Calculated properties

the gas-phase silylation Pt(MeCp)(CH3)3 + SiH2Cl2 → Pt(SiHCl2)(MeCp)(CH3)2 + CH4 was studied in PBE0-D3(BJ) on a saddle from the learned potential OrbMol-v2 (remark: not checked against measurements; DFT didn't confirm this saddle), where its transition-state electronic energy relative to the separated reactants (singlet path, step 1 of 2) equals 106.5 kJ/mol.

orthorhombic TiSi2 in Fddd, no. 70 (C54 structure, axes b < a < c, in compression along [001], other stresses relaxed) was studied in r2SCAN meta-GGA, where its true compressive stress (at 12% compressive strain) equals 66.0 GPa and its true compressive stress (at 14% compressive strain) equals 77.4 GPa.

Within r2SCAN meta-GGA, a Zn atom (bonded to 4 O; 3.91 Å from the defect) at interstitial H (charge +1; as a hydroxyl; nearest metals Zn at 2.5 Å, In at 2.6 Å, Ga at 2.7 Å, In at 2.8 Å and Zn at 2.9 Å) in amorphous In-Ga-Zn oxide (In:Ga:Zn = 1:1:4) (remark: not checked against measurements; a learned potential made the glass; without the cell's charged background, about 0.2 eV higher per unit of positive charge; with the core hole its sign may differ) is found to have an initial-state Zn 1s binding-energy shift (relative to its element's mean in the defect-free film) of -0.56 eV and an initial-state Zn 1s binding-energy shift (relative to the same atom without the defect) of -0.23 eV.

B2H6 adsorbed on methyl-functionalized amorphous SiO2 (model of SiOCH) with 2.8 Si-CH3/nm² and 1.4 OH/nm² (1.45 nm² periodic slab model) was studied in transition-state theory on r2SCAN+rVV10 (remark: not checked against measurements; one patch of a glass that a learned potential made; the slab may have a lower form), where its Arrhenius activation energy of molecular desorption (250 °C) equals 0.28 eV, its log10 of the prefactor of molecular desorption in s⁻¹ (250 °C) equals 14.8, its log10 of the rate constant of molecular desorption in s⁻¹ (150 °C) equals 11.4, its log10 of the rate constant of molecular desorption in s⁻¹ (250 °C) equals 12.0, its log10 of the rate constant of molecular desorption in s⁻¹ (350 °C) equals 12.5 and its log10 of the rate constant of molecular desorption in s⁻¹ (450 °C) equals 12.7.

V_Si in tetragonal ZrSiO4 in I41/amd, no. 141 (charge -3, spin 1/2, about Cs symmetry, nucleus: O with 2 Zr at 1.91 to 1.98 Å, 2.62 Å from the atom with the most spin) was studied in PBEsol on HSE06 geometries (remark: this charge is never the stable one), where its isotropic ¹⁷O hyperfine coupling a equals -6.27 MHz, its axial ¹⁷O hyperfine coupling b (A∥ = a + 2b) equals -5.00 MHz, its quadrupole coupling eQVzz/h of ¹⁷O equals 1.85 MHz and its net spin on the atom (in its Voronoi cell) equals 0.029 electrons.

Within DFT (PBEsol), randomly distributed substitutional P on Mo sites in cubic Mo in Im-3m, no. 229 (c = 6.0/100 per lattice site) is found to have a density of states at the Fermi level of 0.61 states/(eV atom).

AsH3 adsorbed at the bare (110) facet of RuAl (coverage 1.00 × 10¹⁴ cm⁻², molecular state) was studied in r2SCAN+rVV10 (remark: this method missed its lab check; at best metastable, as a reacted form is lower in r2SCAN+rVV10), where its adsorption energy (negative if bound) equals -1.50 eV.

Within RPBE on r2SCAN geometries, amorphous TaN with one added Mg atom (largest interstitial voids as initial sites, relaxed, arithmetic mean over sites) (remark: not checked against measurements; a learned potential made the glass; the glass settled further at some sites) is found to have a solution energy (against bulk Mg) of 0.47 eV.

the gas-phase dissociation In(C5Me5)Me⁺ → In(C5Me5) + CH3⁺ was studied in ωB97M-V//ωB97X-D3(BJ) (remark: not checked against measurements), where its dissociation energy at 0 K equals 4.70 eV.

A C atom (bonded to 2 H and 2 C; 3.4 Å above the adsorbate-free surface's top heavy atom) of intact adsorbed HexSH on adsorbate-free Ru(0001) (adsorbed at a surface density of 0.99 × 10¹⁴ per cm²) was studied in RPBE ΔSCF on r2SCAN+rVV10 geometries (remark: its lab check passed, but had no case like this; at best metastable, as a reacted form is lower), where its core-level C 1s binding energy (from the Fermi level, calibrated to one measured line) equals 284.76 eV.

Within RPBE//rev-vdW-DF2, the reaction Mo((CH3)3CN)2(N(CH3)2)2(g) + Si2H6(g) → MoSi2(s) + (CH3)3CNH2(g) + CH3C(CH2)CH3(g) + 2 CH3NCH2(g) + 2 H2(g) + NH3(g) (remark: this method missed its lab check, putting depositions too far uphill) is found to have an electronic reaction energy of -0.86 eV, a reaction free energy with each gas at 1 bar (200 °C) of -4.23 eV, a reaction free energy with each gas at 1 bar (300 °C) of -4.90 eV and a reaction free energy with each gas at 1 bar (400 °C) of -5.56 eV.

gas-phase fragmentation of the PtOBr2⁻ anion to Br⁻ and neutral PtOBr was studied in ωB97M-V//ωB97X-D3(BJ) (remark: not checked against measurements; a ground state's spin is unsure; spin-contaminated), where its dissociation energy at 0 K equals 2.28 eV.